Calculated properties

CsIn2MoF8 (space group P-1) | r2SCAN+U | electron band mass: 1.30 m0
TiNi2P2 (space group P-3m1) | r2SCAN | spectral reflectance R(λ) at 450 nm: 50 % | spectral reflectance R(λ) at 550 nm: 53 % | spectral reflectance R(λ) at 633 nm: 52 % | spectral reflectance R(λ) at 650 nm: 52 %
K3AgGe4 (space group Pmmn) | r2SCAN shifted to the HSE06 gap | n(0): 2.95 | ion-clamped dielectric constant: 8.70 | RI at 589 nm: 4.06 | long-wavelength Δn: 0.582 | birefringence at 589 nm: 1.408 | optical absorption edge at 1 μm⁻¹ (direct transitions only): 1.84 eV
Rb2TlFeO4 (space group I-4) | r2SCAN+U | calculated band gap Eg: 1.68 eV
VSe2F5 (space group P-1) | r2SCAN+U+rVV10 | stiffness matrix element C44: 16.5 GPa | stiffness matrix element C55: 19.5 GPa | stiffness matrix element C66: 27.6 GPa | stiffness matrix element C14: 15.0 GPa | stiffness matrix element C15: 0.2 GPa | stiffness matrix element C16: -0.4 GPa
CoFePaO6 (space group P42nm) | r2SCAN+U | effective mass of electrons in the (001) plane: 1.7 m0 | electron effective mass me* along the c direction: 8.1 m0
LiLa2Ir4Ge3 (space group P-4m2) | r2SCAN | shortest Ir–Ge bond length: 2.48 Å | shortest Li–Ir bond length: 2.55 Å | shortest La–Ir bond length: 3.15 Å
Mg4Pd15Sn (space group P4/mmm) | r2SCAN | shortest Mg–Pd bond length: 2.77 Å | Pd–Pd nearest-neighbor distance: 2.77 Å | shortest Pd–Sn bond length: 2.80 Å
Tl3YI6 (space group C2) | HSE06 | calculated minimum vertical gap between the valence and conduction bands: 3.48 eV | bandgap calculated with spin–orbit coupling (SOC): 2.88 eV | calculated minimum direct band gap with spin-orbit coupling: 3.07 eV
C12H14N4O6Zn (space group P-1) | r2SCAN+rVV10 shifted to the HSE06 gap | n(589 nm) at 51° from the a axis: 1.49 | refractive index at 589 nm at 12° to the c axis: 1.81 | real part of the refractive index at 589 nm with the electric field 38° off the b axis: 1.92
SrPdBr5 (space group C2/c) | r2SCAN+rVV10 | calculated band gap Eg: 0.08 eV
BaAuAlGe2 (space group I4mm) | r2SCAN | lightness (L*): 79 | CIELAB a*: 2 | CIE b*: 8 | C*: 8
C6H8N2O4S (space group P21/m) | r2SCAN+rVV10 | avg. Bader vol. (C): 7.8 Å^3 | avg. Bader vol. (H): 3.9 Å^3 | avg. Bader vol. (O): 17.1 Å^3 | avg. Bader vol. (N): 14.3 Å^3 | avg. Bader vol. (S): 23.9 Å^3
Ca3LaAs3 (space group P213) | r2SCAN+rVV10 | hydrostatic pressure coefficient of the energy gap: -29.6 meV/GPa | calculated bandgap volume deformation potential αV: 1.57 eV | calculated derivative of the smallest direct gap with respect to ln V: 1.57 eV | bulk modulus −V(∂P/∂V): 53.0 GPa
TiTa4S10 (space group R3m) | r2SCAN+rVV10 | avg. Bader vol. (Ti): 9.0 Å^3 | avg. Bader vol. (Ta): 12.6 Å^3 | avg. Bader vol. (S): 23.4 Å^3
Y4CuBi (space group P21/m) | r2SCAN | plasma energy: 1.60 eV | Fermi velocity vF (rms): 2.17 ×10⁵ m/s | ρλ: 45.2 ×10⁻¹⁶ Ω m² | lowest plasma frequency ωp: 1.56 eV | highest plasma frequency ωp in any direction: 1.67 eV | ρλ product along the best axis: 42.4 ×10⁻¹⁶ Ω m²